First-principles data

- CaIrGeSn [Cmc2₁], under an applied pressure of 2 GPa: GGA-PBEsol calculated band gap 0.0 eV
- Ru₃Rh₄Co [Amm2]: MS-PBEl net moment 0.3 μB per atom